[rev-vdW-DF2//r2SCAN+rVV10] amorphous HfO2 with 6.7 OH/nm², tetrakis(dimethylamido)hafnium adsorbed on a full inhibitor layer of octylphosphonic acid (bound by OctPO3H2 + OH* → PC8H17O3* + H* + H2O; 5.0 per nm²), lateral cell area: 1.19 nm² (remark: not checked against measurements; one patch of a glass that a learned potential made; the reference layer relaxed to a lower form): adsorption energy for molecular (undissociated) adsorption, negative if favorable = -0.53 eV
[r2SCAN+rVV10] bare TiN(100) slab, tricarbonyl(trimethylenemethane)ruthenium adsorbed on a full inhibitor layer of dichlorodimethylsilane (bound by SiMe2Cl2 → SiC2H6Cl* + Cl*; 1.7 per nm²), lateral cell area: 1.78 nm² (remark: not checked against measurements; its electronic state is in doubt): adsorption energy for molecular (undissociated) adsorption, negative if favorable = -1.07 eV